DFT-HSE06 predicts that an isolated sheet of BiSbSeTe2 (remark: doubtful) has a conduction band minimum below the vacuum level of 4.5 eV. BLYP predicts that Cr substituting for La in KLaO2 (R-3m) (1 in 7) has a net μ_spin per cell of 3 Bohr magnetons and a largest on-site spin moment of 2.845 Bohr magnetons. DFT-PBEsol gives the (11-20) surface plane of Ga2AlAs2Sb (P3m1) (8.2 Å slab) an ionization potential (IP) of 4.9 eV. DFT-PBE gives TaW (Cmmm) a density of electronic states g(E) within roughly 0.2 eV on either side of the Fermi level of 0.728 states/eV per atom and an average Fermi velocity of 6.534 10⁵ m/s. PBE+D3(BJ) gives PtTe (R-3m) a cell length a of 3.965 Å and a c-axis lattice parameter of 19.67 Å. When it is measured, a = 3.963, c = 19.983 Å (ZrCl type, monoclinic structure described in idealised rhombohedral symmetry, hexagonal axes). DFT-PBEsol gives Mn2Al5 (P4/mbm) a density of electronic states g(E) within roughly 0.4 eV on either side of the Fermi level of 0.513 states/eV per atom, a spin polarisation of the electronic states near the Fermi level of -24.00 % and a largest on-site spin moment of 1.996 Bohr magnetons. DFT-PBE gives Tl2Ga2SeS3 (Pma2) an electron effective mass m* of 0.33 m_0. r2SCAN+SOC predicts that the (11-20) surface plane of CuInO2 (P3m1) (6.9 Å slab) (remark: doubtful: it includes the strain energy of another functional's geometry) has an E_surf of 0.7 J m⁻².